Relaxed structures from a DFT study of CH2 adsorbed on Ru/Si-terminated CsCl-type RuSi(110) precovered with 8.2 CH3 per nm²

They can include metastable forms and reference structures, such as a clean host or a free molecule. Learned potentials proposed many of the starting structures, and made any amorphous part.

A slab (C9H26Ru32Si32), relaxed in rev-vdW-DF2 with the first 32 atoms held:
99
Lattice="10.1525 0 0 -3.3842 9.5719 0 0 0 22.5" pbc="T T F"
Ru 0.846 1.196 6
Si 3.384 1.196 6
Ru 5.922 1.196 6
Si 8.46 1.196 6
Si 0 3.59 6
Ru 2.538 3.59 6
Si 5.076 3.59 6
Ru 7.614 3.59 6
Ru -0.846 5.982 6
Si 1.692 5.982 6
Ru 4.23 5.982 6
Si 6.768 5.982 6
Si -1.692 8.375 6
Ru 0.846 8.375 6
Si 3.384 8.375 6
Ru 5.922 8.375 6
Si 0 0 8.072
Ru 2.538 0 8.072
Si 5.076 0 8.072
Ru 7.614 0 8.072
Ru -0.846 2.393 8.072
Si 1.692 2.393 8.072
Ru 4.23 2.393 8.072
Si 6.768 2.393 8.072
Si -1.692 4.786 8.072
Ru 0.846 4.786 8.072
Si 3.384 4.786 8.072
Ru 5.922 4.786 8.072
Ru -2.538 7.179 8.072
Si 0 7.179 8.072
Ru 2.538 7.179 8.072
Si 5.076 7.179 8.072
Ru 0.85 1.188 9.985
Ru 2.558 3.629 10
Ru 5.89 8.348 10.04
Si 0.036 3.55 10.145
Si 5.091 3.63 10.137
Ru 4.23 5.992 10.091
Ru 0.893 8.401 10.109
Si 8.549 1.125 10.226
Ru 5.997 1.196 10.166
Si 3.367 1.26 10.172
Ru 7.599 3.628 10.184
Ru -0.862 6.025 10.153
Si 1.675 5.979 10.172
Si 6.759 6.031 10.201
Si 3.404 8.379 10.223
Si -1.695 8.45 10.209
Ru 4.189 2.573 12.043
Ru 2.54 0.168 12.102
Ru -0.66 2.305 12.118
Ru 0.86 4.675 12.058
Si 3.272 4.775 12.134
Ru -2.552 7.342 12.136
Si 6.994 2.207 12.171
Si 8.307 4.853 12.191
Ru 2.499 7.107 12.193
Si 5.102 7.232 12.207
Ru 5.84 4.946 12.283
Si 0.012 7.16 12.343
Ru 4.319 9.513 12.265
Si 1.75 9.465 12.397
Si 1.815 2.464 12.921
Si 0.132 0.124 13.021
C 6.052 3.154 13.443
H 5.009 2.798 13.791
C -1.032 4.086 13.801
H -0.982 2.942 13.929
C 4.268 0.171 14.111
H 3.144 0.262 14.077
H -0.028 4.45 14.119
H -2.07 7.114 14.079
C -0.932 7.119 14.073
C 7.491 0.277 14.42
H 6.536 3.265 14.428
C 5.664 5.635 14.383
C 2.467 6.825 14.369
H 4.582 1.101 14.596
H 8.432 4.356 14.623
H 5.313 6.66 14.588
H 8.009 1.191 14.74
H 3.079 5.969 14.681
H -0.669 6.229 14.653
H -0.684 8.001 14.664
H 6.455 0.36 14.754
C 1.927 2.766 14.829
H 6.661 5.539 14.841
H 1.457 6.659 14.763
H 2.889 7.725 14.831
H 1.101 8.886 14.763
H 4.971 4.952 14.895
H 4.563 8.996 14.937
C -3.071 9.533 14.935
H 2.331 3.776 15.002
H 1.368 0.002 15.237
H 2.604 2.05 15.318
H 0.953 2.696 15.336
H 6.672 8.571 15.282
H -0.213 0.759 15.476

A slab (C9H26Ru32Si32), relaxed in rev-vdW-DF2 with the first 32 atoms held:
99
Lattice="10.1525 0 0 -3.3842 9.5719 0 0 0 22.5" pbc="T T F"
Ru 0.846 1.196 6
Si 3.384 1.196 6
Ru 5.922 1.196 6
Si 8.46 1.196 6
Si 0 3.59 6
Ru 2.538 3.59 6
Si 5.076 3.59 6
Ru 7.614 3.59 6
Ru -0.846 5.982 6
Si 1.692 5.982 6
Ru 4.23 5.982 6
Si 6.768 5.982 6
Si -1.692 8.375 6
Ru 0.846 8.375 6
Si 3.384 8.375 6
Ru 5.922 8.375 6
Si 0 0 8.072
Ru 2.538 0 8.072
Si 5.076 0 8.072
Ru 7.614 0 8.072
Ru -0.846 2.393 8.072
Si 1.692 2.393 8.072
Ru 4.23 2.393 8.072
Si 6.768 2.393 8.072
Si -1.692 4.786 8.072
Ru 0.846 4.786 8.072
Si 3.384 4.786 8.072
Ru 5.922 4.786 8.072
Ru -2.538 7.179 8.072
Si 0 7.179 8.072
Ru 2.538 7.179 8.072
Si 5.076 7.179 8.072
Ru 7.612 3.568 9.989
Ru -0.824 6.046 10.025
Ru 5.909 8.351 10.033
Ru 0.88 1.223 10.058
Ru 5.85 1.182 10.106
Si -0.043 3.59 10.148
Ru 2.568 3.586 10.082
Ru 4.215 5.996 10.105
Si 6.814 5.957 10.149
Si 3.357 1.212 10.216
Si 8.462 1.192 10.22
Si 5.125 3.572 10.207
Si 1.69 5.999 10.185
Si -1.748 8.382 10.209
Ru 0.885 8.38 10.184
Si 3.378 8.386 10.161
Ru 0.759 4.795 12.045
Ru 9.238 2.468 12.108
Ru 6.066 4.74 12.095
Si 3.399 4.778 12.109
Ru 7.618 7.097 12.114
Ru 4.318 9.447 12.1
Ru 4.192 2.5 12.235
Si -0.011 7.145 12.163
Ru -0.934 9.544 12.212
Si 4.905 0.203 12.265
Si 1.68 2.288 12.321
Ru 2.634 7.049 12.308
Si 5.118 7.134 12.273
Si -1.665 4.809 12.838
Si 6.808 2.456 12.888
Si 6.717 9.532 12.852
C 2.53 8.831 13.488
H 3.573 9.233 13.824
C 0.823 2.926 13.954
C 5.891 6.476 13.965
H -0.269 2.702 14.091
H 0.955 3.998 14.215
H 5.848 5.371 14.159
H 6.914 6.803 14.248
C 4.064 2.744 14.406
C 2.707 6.268 14.393
C -0.694 9.313 14.38
H 2.102 8.676 14.489
H 3.113 5.262 14.581
H 3.073 3.057 14.745
H 5.211 6.929 14.701
H -1.144 8.371 14.721
H 0.358 9.308 14.685
C 7.005 2.201 14.793
H 1.315 2.347 14.753
H 4.772 3.505 14.753
C -1.479 5.049 14.762
H 1.673 6.285 14.766
C 6.432 9.473 14.774
H 2.202 0.571 14.903
H 4.306 1.79 14.887
H -0.892 5.963 14.949
H 8.046 1.952 15.033
H 3.298 6.973 14.993
H 5.373 9.275 14.988
H 6.365 1.388 15.165
H -0.08 0.855 15.255
H 6.736 3.113 15.345
H -0.963 4.216 15.256
H 7.707 5.163 15.27
H 7.038 8.7 15.263

A slab (C9H26Ru32Si32), relaxed in rev-vdW-DF2 with the first 32 atoms held:
99
Lattice="10.1525 0 0 -3.3842 9.5719 0 0 0 22.5" pbc="T T F"
Ru 0.846 1.196 6
Si 3.384 1.196 6
Ru 5.922 1.196 6
Si 8.46 1.196 6
Si 0 3.59 6
Ru 2.538 3.59 6
Si 5.076 3.59 6
Ru 7.614 3.59 6
Ru -0.846 5.982 6
Si 1.692 5.982 6
Ru 4.23 5.982 6
Si 6.768 5.982 6
Si -1.692 8.375 6
Ru 0.846 8.375 6
Si 3.384 8.375 6
Ru 5.922 8.375 6
Si 0 0 8.072
Ru 2.538 0 8.072
Si 5.076 0 8.072
Ru 7.614 0 8.072
Ru -0.846 2.393 8.072
Si 1.692 2.393 8.072
Ru 4.23 2.393 8.072
Si 6.768 2.393 8.072
Si -1.692 4.786 8.072
Ru 0.846 4.786 8.072
Si 3.384 4.786 8.072
Ru 5.922 4.786 8.072
Ru -2.538 7.179 8.072
Si 0 7.179 8.072
Ru 2.538 7.179 8.072
Si 5.076 7.179 8.072
Ru 0.85 1.187 9.986
Ru 2.557 3.628 9.999
Ru 5.888 8.347 10.039
Si 0.037 3.549 10.146
Si 5.09 3.629 10.136
Ru 4.229 5.991 10.091
Ru 0.892 8.398 10.106
Si 8.549 1.124 10.227
Ru 5.996 1.194 10.168
Si 3.366 1.26 10.17
Ru 7.598 3.626 10.183
Ru -0.865 6.025 10.157
Si 1.674 5.979 10.171
Si 6.758 6.032 10.199
Si -1.694 8.45 10.21
Si 3.404 8.378 10.223
Ru 4.188 2.573 12.043
Ru 2.546 0.168 12.102
Ru -0.661 2.306 12.119
Ru 0.863 4.676 12.056
Si 3.275 4.778 12.134
Ru -2.557 7.344 12.136
Si 6.994 2.205 12.17
Si 8.307 4.852 12.191
Ru 2.496 7.109 12.192
Si 5.098 7.227 12.205
Ru 5.842 4.944 12.281
Si 0.01 7.163 12.342
Ru 4.321 9.511 12.267
Si 1.753 9.463 12.399
Si 1.812 2.461 12.92
Si 0.143 0.132 13.02
C 6.051 3.152 13.441
H 5.008 2.797 13.79
C -1.034 4.085 13.801
H -0.983 2.941 13.929
C 4.269 0.171 14.112
H 3.144 0.258 14.079
H -0.031 4.451 14.118
H -2.072 7.112 14.077
C -0.934 7.118 14.072
C 7.493 0.278 14.421
H 6.535 3.264 14.425
C 5.657 5.634 14.381
C 2.466 6.824 14.37
H 4.582 1.1 14.599
H 8.43 4.352 14.624
H 5.298 6.657 14.583
H 8.013 1.191 14.74
H 3.068 5.961 14.683
H -0.671 6.229 14.653
H -0.688 8 14.663
H 6.459 0.362 14.758
C 1.923 2.764 14.828
H 6.654 5.545 14.84
H 1.454 6.669 14.762
H 2.898 7.719 14.83
H 1.104 8.884 14.762
H 4.968 4.947 14.892
H 4.564 8.996 14.936
C -3.066 9.538 14.936
H 2.344 3.767 15.001
H 1.372 0.001 15.241
H 2.585 2.036 15.32
H 0.947 2.713 15.333
H 6.67 8.579 15.281
H -0.206 0.767 15.474

A slab (C8H24Ru32Si32), relaxed in rev-vdW-DF2 with the first 32 atoms held:
96
Lattice="10.1525 0 0 -3.3842 9.5719 0 0 0 22.5" pbc="T T F"
Ru 0.846 1.196 6
Si 3.384 1.196 6
Ru 5.922 1.196 6
Si 8.46 1.196 6
Si 0 3.59 6
Ru 2.538 3.59 6
Si 5.076 3.59 6
Ru 7.614 3.59 6
Ru -0.846 5.982 6
Si 1.692 5.982 6
Ru 4.23 5.982 6
Si 6.768 5.982 6
Si -1.692 8.375 6
Ru 0.846 8.375 6
Si 3.384 8.375 6
Ru 5.922 8.375 6
Si 0 0 8.072
Ru 2.538 0 8.072
Si 5.076 0 8.072
Ru 7.614 0 8.072
Ru -0.846 2.393 8.072
Si 1.692 2.393 8.072
Ru 4.23 2.393 8.072
Si 6.768 2.393 8.072
Si -1.692 4.786 8.072
Ru 0.846 4.786 8.072
Si 3.384 4.786 8.072
Ru 5.922 4.786 8.072
Ru -2.538 7.179 8.072
Si 0 7.179 8.072
Ru 2.538 7.179 8.072
Si 5.076 7.179 8.072
Ru 0.832 1.194 9.973
Ru 2.572 3.617 10.017
Si 3.354 1.227 10.145
Ru 5.959 1.18 10.1
Si 0.038 3.554 10.149
Ru 7.616 3.629 10.119
Ru 4.237 5.982 10.098
Ru 5.883 8.353 10.065
Si 8.525 1.171 10.226
Si 5.068 3.607 10.185
Ru -0.855 6.025 10.151
Si 1.713 5.973 10.186
Si 6.763 6.033 10.226
Si -1.727 8.425 10.208
Ru 0.89 8.373 10.173
Si 3.417 8.377 10.239
Ru 2.412 0.179 12.066
Ru -0.703 2.349 12.108
Ru 4.183 2.398 12.072
Si 6.759 2.432 12.109
Ru 0.889 4.693 12.06
Ru 7.635 0.089 12.247
Si 3.342 4.691 12.181
Ru 5.906 4.817 12.224
Si 8.355 4.803 12.229
Ru 2.587 7.103 12.23
Ru -2.544 7.304 12.168
Si 5.162 7.307 12.237
Si 0.093 7.128 12.308
Si 1.783 9.453 12.293
Si 1.72 2.451 12.888
Si 0.036 0.069 13.01
C 4.247 0.539 13.867
C -1.031 4.112 13.888
H 3.152 0.31 13.989
H -1.021 2.982 14.017
H 4.345 1.635 14.095
H -1.897 7.168 14.123
C -0.763 7.181 14.063
H -0.018 4.453 14.187
C 7.338 0.558 14.376
C 5.899 4.825 14.409
C 2.517 6.928 14.405
H 6.47 1.186 14.611
H -0.468 8.083 14.605
H 4.733 0.043 14.725
H 8.423 4.441 14.676
H 1.993 6.015 14.723
H -0.45 6.312 14.653
H 8.211 1.086 14.77
C 1.891 2.684 14.806
H 6.191 3.849 14.821
H 4.89 5.06 14.778
H 6.585 5.597 14.792
H 3.546 6.88 14.792
H 2.014 7.785 14.871
H 3.849 9.171 14.901
C -3.206 9.456 14.926
H 2.54 3.55 15.009
H -2.18 9.198 15.222
H 2.335 1.809 15.301
H 0.922 2.867 15.292
H 6.28 8.649 15.27
H -0.094 0.799 15.469
